| Compound | Space group | Case | Theory | Remark | Result |
|---|---|---|---|---|---|
| ordered Sn0.25Ge1.75Pb | P3m1 | - | rev-vdW-DF2 | - | electronic DOS in a window of about ±0.4 eV centered on the Fermi energy 0.258 states/eV per atom |
| Zr2Ti2Pt3Si5 | C2 | on the lattice of Zr2Ti2Ge3Si5 | RPBE | - | electronic DOS in a window of about ±0.4 eV centered on the Fermi energy 0.679 states/eV per atom |
| Ge2As2Te5 | P3m1 | 29% unlike-species pairs, P3m1 ordering | vdW-DF | - | electronic DOS in a window of about ±0.4 eV centered on the Fermi energy 0.157 states/eV per atom |
| Ru2RhCo | Pmm2 | (001)-plane biaxial strain: +2% | r2SCAN | - | electronic DOS in a window of about ±0.4 eV centered on the Fermi energy 1.065 states/eV per atom; largest single-site spin moment (m_max) 1.882 μ_B |
| NbBi2O6 | Pbca | at 10 GPa | r2SCAN | - | electronic DOS in a window of about ±0.4 eV centered on the Fermi energy 0.366 states/eV per atom |
| HfNb3N4 | Cm | - | r2SCAN+rVV10 | - | electronic DOS in a window of about ±0.4 eV centered on the Fermi energy 0.305 states/eV per atom |
| TiNi4As2 | P42/mnm | - | PBEsol | - | electronic DOS in a window of about ±0.4 eV centered on the Fermi energy 0.802 states/eV per atom |
| NbZr2Mo3N6 | P3m1 | - | revPBE | - | electronic DOS in a window of about ±0.4 eV centered on the Fermi energy 0.581 states/eV per atom; near-EF spin polarization 0.92 % |
| ordered PtGe0.375Si0.625 | Pm | (001)-plane biaxial strain: -0.5% | PBE | - | electronic DOS in a window of about ±0.4 eV centered on the Fermi energy 0.252 states/eV per atom |
| Co3Pt2Si10 | I4/mmm | on the lattice of Co3Ni2Si10 | WC | - | electronic DOS in a window of about ±0.4 eV centered on the Fermi energy 0.213 states/eV per atom |
| NbWMo2Te8 | P-6m2 | - | r2SCAN | - | electronic DOS in a window of about ±0.4 eV centered on the Fermi energy 0.261 states/eV per atom |
| CuGe2Sn3O6 | P4mm | - | rev-vdW-DF2 | doubtful | electronic DOS in a window of about ±0.4 eV centered on the Fermi energy 0.138 states/eV per atom; near-EF spin polarization -3.79 % |
| TaSiC2 | Pm | - | PBE | - | electronic DOS in a window of about ±0.4 eV centered on the Fermi energy 0.351 states/eV per atom |
| Re4As6S3 | R3m | +2% uniaxial strain along [11-20] | PBEsol | doubtful | electronic DOS in a window of about ±0.4 eV centered on the Fermi energy 0.107 states/eV per atom |
| PtBiSb | R3 | - | LAK | - | electronic DOS in a window of about ±0.4 eV centered on the Fermi energy 0.214 states/eV per atom |
| PtCu3Al8 | C222 | - | LDA | - | electronic DOS in a window of about ±0.4 eV centered on the Fermi energy 0.365 states/eV per atom |
| Fe9PtNi2 | P4/mmm | pressure: 5 GPa | PBEsol | - | electronic DOS in a window of about ±0.4 eV centered on the Fermi energy 1.186 states/eV per atom; near-EF spin polarization -28.05 %; largest single-site spin moment (m_max) 2.500 μ_B |
| TiReS2Se2 | Pm | ε_biax = +2% in the (001) plane, all other strains zero | PBE+D3(BJ) | - | electronic DOS in a window of about ±0.4 eV centered on the Fermi energy 0.507 states/eV per atom; strain energy 6.808 meV atom⁻¹; average in-plane stress (σxx + σyy)/2 (tensile > 0) 3.141 GPa |
| BaHf2W2S6 | P4/mmm | - | PBEsol | - | electronic DOS in a window of about ±0.4 eV centered on the Fermi energy 0.286 states/eV per atom |
| Zr3Al3C5 | P63/mmc | ε_biax = -3.6% in the (11-20) plane, all other strains zero | PBEsol | - | electronic DOS in a window of about ±0.4 eV centered on the Fermi energy 0.093 states/eV per atom; strain energy 53.01 meV atom⁻¹; average in-plane stress (σxx + σyy)/2 (tensile > 0) -21.07 GPa |
| Sb4Al2N3As3 | P3m1 | in the unit cell of In4Al2N3As3 | PBEsol | - | electronic DOS in a window of about ±0.4 eV centered on the Fermi energy 0.364 states/eV per atom |
| NbC | P63mc | pressure: 10 GPa | PBE | - | electronic DOS in a window of about ±0.4 eV centered on the Fermi energy 0.501 states/eV per atom; enthalpy difference with respect to the zincblende (ZB) structure -121.7 meV atom⁻¹ |
| CeYCo6B4 | P6/mmm | (0001)-plane biaxial strain: +1.5% | PBEsol | - | electronic DOS in a window of about ±0.4 eV centered on the Fermi energy 0.627 states/eV per atom; average in-plane stress (σxx + σyy)/2 (tensile > 0) 5.111 GPa |
| TiVO4 | Pmmm | -1.5% biaxial strain in the (001) plane, other dimensions held | PBE | - | electronic DOS in a window of about ±0.4 eV centered on the Fermi energy 0.376 states/eV per atom; near-EF spin polarization 88.68 %; largest single-site spin moment (m_max) 1.026 μ_B; average in-plane stress (σxx + σyy)/2 (tensile > 0) -9.667 GPa |
| W3TaS4Se4 | P3m1 | -0.8% biaxial strain in the (0001) plane | LDA | - | electronic DOS in a window of about ±0.4 eV centered on the Fermi energy 0.192 states/eV per atom |
| BeAu4O6 | R-3m | on the lattice of BeCu4O6 | PBE | doubtful | electronic DOS in a window of about ±0.4 eV centered on the Fermi energy 0.382 states/eV per atom |
| TiNbVN3 | P3m1 | - | PBEsol | - | electronic DOS in a window of about ±0.4 eV centered on the Fermi energy 0.463 states/eV per atom |
| Ti3Hf2W3Si8 | Pmm2 | - | PBE | - | electronic DOS in a window of about ±0.4 eV centered on the Fermi energy 0.527 states/eV per atom |
| ordered NiP0.5As0.5 | Amm2 | 39% unlike-species pairs, Amm2 ordering | PBEsol | - | electronic DOS in a window of about ±0.4 eV centered on the Fermi energy 0.531 states/eV per atom |
| Al3Ga3N4Sb2 | P3m1 | - | rVV10 | - | electronic DOS in a window of about ±0.4 eV centered on the Fermi energy 0.187 states/eV per atom |
| Hf2ZrSnS8 | R3m | - | PBE | - | electronic DOS in a window of about ±0.4 eV centered on the Fermi energy 0.319 states/eV per atom |
| ScMn4Al8 | I4/mmm | - | PBE | - | electronic DOS in a window of about ±0.4 eV centered on the Fermi energy 0.671 states/eV per atom |